rhombohedral MgTiMo(PO₄)₃ (R3c, #161)
functional: r²SCAN+U
average partial charge on magnesium by Bader partitioning: 1.80 e
average partial charge on titanium by Bader partitioning: 2.47 e
average partial charge on molybdenum by Bader partitioning: 2.13 e
average partial charge on phosphorus by Bader partitioning: 3.90 e
average partial charge on oxygen by Bader partitioning: -1.51 e

tetragonal Ba₂Pd₄ZnAs₃ (P4̄m2, #115)
functional: r2SCAN
average partial charge on barium by Bader partitioning: 1.28 e
average partial charge on palladium by Bader partitioning: -0.41 e
average partial charge on zinc by Bader partitioning: 0.32 e
average partial charge on arsenic by Bader partitioning: -0.42 e

orthorhombic Ba₃Ti₂S₇ (Cmmm, #65)
functional: r²SCAN+rVV10
average partial charge on barium by Bader partitioning: 1.50 e
average partial charge on titanium by Bader partitioning: 1.87 e
average partial charge on sulfur by Bader partitioning: -1.18 e

BaSrMnSe3 (Pnma)
functional: r²SCAN+rVV10
average partial charge on barium by Bader partitioning: 1.43 e
average partial charge on strontium by Bader partitioning: 1.52 e
average partial charge on manganese by Bader partitioning: 1.04 e
average partial charge on selenium by Bader partitioning: -1.33 e

orthorhombic Y₂CuSn₆ (Cmmm, #65)
functional: r2SCAN
average partial charge on yttrium by Bader partitioning: 1.55 e
average partial charge on copper by Bader partitioning: -0.35 e
average partial charge on tin by Bader partitioning: -0.46 e

tetragonal LiFeGaF₆ (P4₂nm, #102)
functional: r²SCAN+U
average partial charge on lithium by Bader partitioning: 0.93 e
average partial charge on iron by Bader partitioning: 1.62 e
average partial charge on gallium by Bader partitioning: 2.21 e
average partial charge on fluorine by Bader partitioning: -0.79 e

monoclinic BaAgInTe₃ (P2₁/m, #11)
functional: r²SCAN+rVV10
average partial charge on silver by Bader partitioning: 0.05 e
average partial charge on barium by Bader partitioning: 1.40 e
average partial charge on indium by Bader partitioning: 0.97 e
average partial charge on tellurium by Bader partitioning: -0.81 e

tetragonal Ca₂NiIr₃Ge₄ (P4̄m2, #115)
functional: r2SCAN
average partial charge on calcium by Bader partitioning: 1.44 e
average partial charge on nickel by Bader partitioning: -0.11 e
average partial charge on iridium by Bader partitioning: -1.24 e
average partial charge on germanium by Bader partitioning: 0.24 e